First-principles data

With r2SCAN+SOC, we obtain for hexagonal MoRu7(11-20) (P-6m2) (5.4 Å thick layer) (remark: doubtful: it includes the strain energy of another functional's geometry) a surface energy γ of 3.34 J m-2.

Calculations on trigonal In2AlAs3(10-10) (P-3m1) (10.2 Å thick layer) with MACE-MPA-0 (machine-learned potential) yield a surface energy γ of 0.37 J m-2.

Calculations on the (11-20) surface of BaAgBi (P-6m2) (9.7 Å film) with HSE06 (remark: doubtful: it includes the strain energy of another functional's geometry) yield a surface energy γ of 0.60 J m-2.

With PET-OMat-S (machine-learned potential), we obtain for hexagonal Ni2AuIn(10-10) (P6mm) (10.2 Å thick layer) a surface energy γ of 1.08 J m-2.

With r2SCAN+D3(BJ)-ATM, we obtain for rhombohedral MgVN2(11-20) (R-3m) (7.2 Å thick layer) (remark: doubtful: it includes the strain energy of another functional's geometry) a surface energy γ of 2.46 J m-2.

Calculations on monoclinic Li2TeS3(001) (P2_1/c) (3.8 Å thick layer) with PBEsol yield a surface energy γ of 0.24 J m-2.

Calculations on monoclinic Sr2PtZn(010) (P2_1/m) (8.8 Å thick layer) with r2SCAN+SOC (remark: doubtful: it includes the strain energy of another functional's geometry) yield a surface energy γ of 0.67 J m-2.

With PBEsol, we obtain for tetragonal VOF(001) (P4_12_12) (9.1 Å thick layer) a surface energy γ of 1.28 J m-2.

With GAM, we obtain for rhombohedral YNi4ZnSn2(11-20) (R-3m) (4.2 Å thick layer) (remark: doubtful: it includes the strain energy of another functional's geometry) a surface energy γ of 1.22 J m-2.

With HSE06, we obtain for rhombohedral Bi2SbTe(11-20) (R-3m) (9.2 Å thick layer) (remark: doubtful: it includes the strain energy of another functional's geometry) a surface energy γ of 0.23 J m-2.

Calculations on hexagonal Mg2Tl(10-10) (P-62m) (14.1 Å thick layer) with PBEsol yield a surface energy γ of 0.66 J m-2.

Calculations on the (10-10) surface of Zr6SnBi2 (P-62m) (6.7 Å film) with HSE06 (remark: doubtful: it includes the strain energy of another functional's geometry) yield a surface energy γ of 1.42 J m-2.